Calculated properties

B2CoCrO6 (10-17) (R-3) by r2SCAN+U => surface energy γ 1.31 J m⁻²